Lu3Ga5O12 garnet by HSE06 hybrid DFT → HSE06 Fermi surface complexity factor for electrons 1, HSE06 electron effective mass along the lightest direction 0.33 m₀, HSE06 electron effective mass along the heaviest direction 0.33 m₀, smallest HSE06 direct gap between the first and second conduction bands near the band edge 1.61 eV, assured n-type complexity factor calculated with the HSE06 hybrid functional 1, assured conduction-band density of states effective mass at the HSE06 level 0.32 m₀
monoclinic B4Ga8O18 (space group Cm) by HSE06 hybrid DFT → HSE06 Fermi surface complexity factor for electrons 1, HSE06 electron effective mass along the lightest direction 0.41 m₀, HSE06 electron effective mass along the heaviest direction 0.47 m₀, smallest HSE06 direct gap between the first and second conduction bands near the band edge 1.86 eV, assured n-type complexity factor calculated with the HSE06 hybrid functional 1, assured conduction-band density of states effective mass at the HSE06 level 0.43 m₀
cubic barium stannate (space group Pm-3m) by HSE06 hybrid DFT → HSE06 Fermi surface complexity factor for electrons 1, HSE06 electron effective mass along the lightest direction 0.21 m₀, HSE06 electron effective mass along the heaviest direction 0.21 m₀, assured n-type complexity factor calculated with the HSE06 hybrid functional 1, assured conduction-band density of states effective mass at the HSE06 level 0.20 m₀, minimum vertical separation between the two lowest conduction bands near the CBM (HSE06, up to 5 eV) 4.01 eV
orthorhombic BaCd2O3 (space group Pmmn) by HSE06 hybrid DFT → HSE06 Fermi surface complexity factor for electrons 1, HSE06 electron effective mass along the lightest direction 0.27 m₀, HSE06 electron effective mass along the heaviest direction 0.32 m₀, smallest HSE06 direct gap between the first and second conduction bands near the band edge 1.75 eV, assured n-type complexity factor calculated with the HSE06 hybrid functional 1, assured conduction-band density of states effective mass at the HSE06 level 0.29 m₀
Zn2In2O5 (space group R3m) by HSE06 hybrid DFT → HSE06 Fermi surface complexity factor for electrons 1, HSE06 electron effective mass along the lightest direction 0.24 m₀, HSE06 electron effective mass along the heaviest direction 0.24 m₀, smallest HSE06 direct gap between the first and second conduction bands near the band edge 1.96 eV, assured n-type complexity factor calculated with the HSE06 hybrid functional 1, assured conduction-band density of states effective mass at the HSE06 level 0.23 m₀
BaTe2O6 (space group Cmcm) by HSE06 hybrid DFT → HSE06 Fermi surface complexity factor for electrons 1.1, HSE06 electron effective mass along the lightest direction 0.67 m₀, HSE06 electron effective mass along the heaviest direction 1.56 m₀, smallest HSE06 direct gap between the first and second conduction bands near the band edge 1.5 eV, assured n-type complexity factor calculated with the HSE06 hybrid functional 1.1, assured conduction-band density of states effective mass at the HSE06 level 1.13 m₀
beta-gallium oxide (space group C2/m) by HSE06 hybrid DFT → HSE06 Fermi surface complexity factor for electrons 1, HSE06 electron effective mass along the lightest direction 0.27 m₀, HSE06 electron effective mass along the heaviest direction 0.28 m₀, assured n-type complexity factor calculated with the HSE06 hybrid functional 1, assured conduction-band density of states effective mass at the HSE06 level 0.27 m₀, minimum vertical separation between the two lowest conduction bands near the CBM (HSE06, up to 5 eV) 3.39 eV
monoclinic BGa3N4 (space group Cm) by HSE06 hybrid DFT → HSE06 Fermi surface complexity factor for electrons 1, HSE06 electron effective mass along the lightest direction 0.29 m₀, HSE06 electron effective mass along the heaviest direction 0.34 m₀, smallest HSE06 direct gap between the first and second conduction bands near the band edge 1.38 eV, assured n-type complexity factor calculated with the HSE06 hybrid functional 1, assured conduction-band density of states effective mass at the HSE06 level 0.30 m₀
tetragonal O6SnTi2 (space group P4_2/mnm) by HSE06 hybrid DFT → HSE06 Fermi surface complexity factor for electrons 1.2, HSE06 electron effective mass along the lightest direction 0.65 m₀, HSE06 electron effective mass along the heaviest direction 1.92 m₀, smallest HSE06 direct gap between the first and second conduction bands near the band edge 0.46 eV, assured n-type complexity factor calculated with the HSE06 hybrid functional 1.2, assured conduction-band density of states effective mass at the HSE06 level 1.29 m₀
tetragonal Sr2GaTaO6 (strontium gallium tantalate) (space group I4/m) by HSE06 hybrid DFT → HSE06 Fermi surface complexity factor for electrons 1, HSE06 electron effective mass along the lightest direction 1.12 m₀, HSE06 electron effective mass along the heaviest direction 2.00 m₀, smallest HSE06 direct gap between the first and second conduction bands near the band edge 0.04 eV, assured n-type complexity factor calculated with the HSE06 hybrid functional 1, assured conduction-band density of states effective mass at the HSE06 level 1.60 m₀
monoclinic Ge2HfO6 (space group C2/c) by HSE06 hybrid DFT → HSE06 Fermi surface complexity factor for electrons 1, HSE06 electron effective mass along the lightest direction 0.43 m₀, HSE06 electron effective mass along the heaviest direction 0.84 m₀, smallest HSE06 direct gap between the first and second conduction bands near the band edge 1.59 eV, assured n-type complexity factor calculated with the HSE06 hybrid functional 1, assured conduction-band density of states effective mass at the HSE06 level 0.55 m₀
monoclinic O20Sn9Ti (space group C2/m) by HSE06 hybrid DFT → HSE06 Fermi surface complexity factor for electrons 1, HSE06 electron effective mass along the lightest direction 0.24 m₀, HSE06 electron effective mass along the heaviest direction 0.30 m₀, smallest HSE06 direct gap between the first and second conduction bands near the band edge 0.94 eV, assured n-type complexity factor calculated with the HSE06 hybrid functional 1, assured conduction-band density of states effective mass at the HSE06 level 0.27 m₀
orthorhombic B2BaGa2O7 (space group Cmcm) by HSE06 hybrid DFT → HSE06 Fermi surface complexity factor for electrons 1, HSE06 electron effective mass along the lightest direction 0.38 m₀, HSE06 electron effective mass along the heaviest direction 0.48 m₀, smallest HSE06 direct gap between the first and second conduction bands near the band edge 1.97 eV, assured n-type complexity factor calculated with the HSE06 hybrid functional 1, assured conduction-band density of states effective mass at the HSE06 level 0.44 m₀
yttrium orthoaluminate perovskite by HSE06 hybrid DFT → HSE06 Fermi surface complexity factor for electrons 2.1, HSE06 electron effective mass along the lightest direction 1.16 m₀, HSE06 electron effective mass along the heaviest direction 4.12 m₀, smallest HSE06 direct gap between the first and second conduction bands near the band edge 0.12 eV, assured n-type complexity factor calculated with the HSE06 hybrid functional 2.1, assured conduction-band density of states effective mass at the HSE06 level 3.29 m₀
yttrium gallium garnet (Y3Ga5O12) by HSE06 hybrid DFT → HSE06 Fermi surface complexity factor for electrons 1, HSE06 electron effective mass along the lightest direction 0.35 m₀, HSE06 electron effective mass along the heaviest direction 0.35 m₀, smallest HSE06 direct gap between the first and second conduction bands near the band edge 1.17 eV, assured n-type complexity factor calculated with the HSE06 hybrid functional 1, assured conduction-band density of states effective mass at the HSE06 level 0.34 m₀
tetragonal lead titanate (space group P4mm) by HSE06 hybrid DFT → HSE06 Fermi surface complexity factor for electrons 5.7, HSE06 electron effective mass along the lightest direction 0.67 m₀, smallest HSE06 direct gap between the first and second conduction bands near the band edge 0.40 eV, assured n-type complexity factor calculated with the HSE06 hybrid functional 2.8, assured conduction-band density of states effective mass at the HSE06 level 2.00 m₀, minimum vertical separation between the two lowest conduction bands near the CBM (HSE06, up to 5 eV) 0.40 eV
PbSb2O6-type strontium metaantimonate (space group P-31m) by HSE06 hybrid DFT → HSE06 Fermi surface complexity factor for electrons 1, HSE06 electron effective mass along the lightest direction 0.37 m₀, HSE06 electron effective mass along the heaviest direction 0.56 m₀, assured n-type complexity factor calculated with the HSE06 hybrid functional 1, assured conduction-band density of states effective mass at the HSE06 level 0.42 m₀, minimum vertical separation between the two lowest conduction bands near the CBM (HSE06, up to 5 eV) 3.15 eV
cubic O20Sb12Sn (space group I23) by HSE06 hybrid DFT → HSE06 Fermi surface complexity factor for electrons 1, HSE06 electron effective mass along the lightest direction 0.63 m₀, HSE06 electron effective mass along the heaviest direction 0.63 m₀, smallest HSE06 direct gap between the first and second conduction bands near the band edge 0.20 eV, assured n-type complexity factor calculated with the HSE06 hybrid functional 1, assured conduction-band density of states effective mass at the HSE06 level 0.62 m₀
rhombohedral cadmium titanate by HSE06 hybrid DFT → HSE06 Fermi surface complexity factor for electrons 7.6, HSE06 electron effective mass along the lightest direction 0.92 m₀, HSE06 electron effective mass along the heaviest direction 4.90 m₀, smallest HSE06 direct gap between the first and second conduction bands near the band edge 0.58 eV, assured n-type complexity factor calculated with the HSE06 hybrid functional 7.6, assured conduction-band density of states effective mass at the HSE06 level 7.75 m₀
trigonal Ba3N8O6P6 (space group P-3) by HSE06 hybrid DFT → HSE06 Fermi surface complexity factor for electrons 2.4, HSE06 electron effective mass along the lightest direction 1.20 m₀, HSE06 electron effective mass along the heaviest direction 1.38 m₀, smallest HSE06 direct gap between the first and second conduction bands near the band edge 0.23 eV, assured n-type complexity factor calculated with the HSE06 hybrid functional 1.8, assured conduction-band density of states effective mass at the HSE06 level 1.80 m₀
tetragonal CdO5Zn4 (space group I-4m2) by HSE06 hybrid DFT → HSE06 Fermi surface complexity factor for electrons 1, HSE06 electron effective mass along the lightest direction 0.24 m₀, HSE06 electron effective mass along the heaviest direction 0.24 m₀, smallest HSE06 direct gap between the first and second conduction bands near the band edge 2.02 eV, assured n-type complexity factor calculated with the HSE06 hybrid functional 1, assured conduction-band density of states effective mass at the HSE06 level 0.23 m₀
calcite-type ScBO3 (space group R-3c) by HSE06 hybrid DFT → HSE06 Fermi surface complexity factor for electrons 2.8, HSE06 electron effective mass along the lightest direction 1.47 m₀, HSE06 electron effective mass along the heaviest direction 1.48 m₀, smallest HSE06 direct gap between the first and second conduction bands near the band edge 0.32 eV, assured n-type complexity factor calculated with the HSE06 hybrid functional 2.8, assured conduction-band density of states effective mass at the HSE06 level 2.95 m₀
trigonal Bi2O6Sr (space group P-31m) by HSE06 hybrid DFT → HSE06 Fermi surface complexity factor for electrons 1, HSE06 electron effective mass along the lightest direction 0.38 m₀, HSE06 electron effective mass along the heaviest direction 0.55 m₀, smallest HSE06 direct gap between the first and second conduction bands near the band edge 2.43 eV, assured n-type complexity factor calculated with the HSE06 hybrid functional 1, assured conduction-band density of states effective mass at the HSE06 level 0.42 m₀
rhombohedral InO6Y3 (space group R-3) by HSE06 hybrid DFT → HSE06 Fermi surface complexity factor for electrons 1, HSE06 electron effective mass along the lightest direction 0.45 m₀, HSE06 electron effective mass along the heaviest direction 0.51 m₀, smallest HSE06 direct gap between the first and second conduction bands near the band edge 1.29 eV, assured n-type complexity factor calculated with the HSE06 hybrid functional 1, assured conduction-band density of states effective mass at the HSE06 level 0.46 m₀
orthorhombic O7Sr3Zr2 (space group Ccce) by HSE06 hybrid DFT → HSE06 Fermi surface complexity factor for electrons 1.6, HSE06 electron effective mass along the lightest direction 0.80 m₀, HSE06 electron effective mass along the heaviest direction 1.31 m₀, smallest HSE06 direct gap between the first and second conduction bands near the band edge 0.03 eV, assured n-type complexity factor calculated with the HSE06 hybrid functional 1.6, assured conduction-band density of states effective mass at the HSE06 level 1.25 m₀
monoclinic Ga3N4Sc (space group Cm) by HSE06 hybrid DFT → HSE06 Fermi surface complexity factor for electrons 1, HSE06 electron effective mass along the lightest direction 0.22 m₀, HSE06 electron effective mass along the heaviest direction 0.27 m₀, smallest HSE06 direct gap between the first and second conduction bands near the band edge 1.74 eV, assured n-type complexity factor calculated with the HSE06 hybrid functional 1, assured conduction-band density of states effective mass at the HSE06 level 0.23 m₀
trigonal AlGaN2 (space group P3m1) by HSE06 hybrid DFT → HSE06 Fermi surface complexity factor for electrons 1, HSE06 electron effective mass along the lightest direction 0.26 m₀, HSE06 electron effective mass along the heaviest direction 0.26 m₀, smallest HSE06 direct gap between the first and second conduction bands near the band edge 2.68 eV, assured n-type complexity factor calculated with the HSE06 hybrid functional 1, assured conduction-band density of states effective mass at the HSE06 level 0.26 m₀
In2O3 (space group Pbcn) by HSE06 hybrid DFT → HSE06 Fermi surface complexity factor for electrons 1, HSE06 electron effective mass along the lightest direction 0.20 m₀, HSE06 electron effective mass along the heaviest direction 0.21 m₀, assured n-type complexity factor calculated with the HSE06 hybrid functional 1, assured conduction-band density of states effective mass at the HSE06 level 0.20 m₀, minimum vertical separation between the two lowest conduction bands near the CBM (HSE06, up to 5 eV) 3.80 eV
LiNbO3-type magnesium metastannate by HSE06 hybrid DFT → HSE06 Fermi surface complexity factor for electrons 1, HSE06 electron effective mass along the lightest direction 0.32 m₀, HSE06 electron effective mass along the heaviest direction 0.33 m₀, assured n-type complexity factor calculated with the HSE06 hybrid functional 1, assured conduction-band density of states effective mass at the HSE06 level 0.32 m₀, minimum vertical separation between the two lowest conduction bands near the CBM (HSE06, up to 5 eV) 4.00 eV
rhombohedral CaCdO2 (space group R-3m) by HSE06 hybrid DFT → HSE06 Fermi surface complexity factor for electrons 1, HSE06 electron effective mass along the lightest direction 0.32 m₀, HSE06 electron effective mass along the heaviest direction 0.32 m₀, assured n-type complexity factor calculated with the HSE06 hybrid functional 1, assured conduction-band density of states effective mass at the HSE06 level 0.31 m₀, minimum vertical separation between the two lowest conduction bands near the CBM (HSE06, up to 5 eV) 4.23 eV
orthorhombic ZnSiN2 (space group Pna21) by HSE06 hybrid DFT → HSE06 Fermi surface complexity factor for electrons 1, HSE06 electron effective mass along the lightest direction 0.34 m₀, HSE06 electron effective mass along the heaviest direction 0.39 m₀, smallest HSE06 direct gap between the first and second conduction bands near the band edge 1.92 eV, assured n-type complexity factor calculated with the HSE06 hybrid functional 1, assured conduction-band density of states effective mass at the HSE06 level 0.35 m₀
triclinic Ba3Ga4O9 (space group P-1) by HSE06 hybrid DFT → HSE06 Fermi surface complexity factor for electrons 1, HSE06 electron effective mass along the lightest direction 0.37 m₀, HSE06 electron effective mass along the heaviest direction 0.41 m₀, smallest HSE06 direct gap between the first and second conduction bands near the band edge 1.65 eV, assured n-type complexity factor calculated with the HSE06 hybrid functional 1, assured conduction-band density of states effective mass at the HSE06 level 0.39 m₀